We ran r2SCAN+rVV10 on anatase-phase TiO2 with 2 Ti replaced by In and 2 O replaced by F in a cell of 8 formula units (lowest-energy configuration found, relaxed to zero stress, space group P-421m) (remark: not checked against measurements) and found that its shortest lattice parameter is 3.808 Å, its second-longest unit-cell edge is 3.808 Å, its longest cell parameter is 10.199 Å, its volume per formula unit is 36.98 Å^3 and its greatest distance of any atom from its ideal site is 0.52 Å.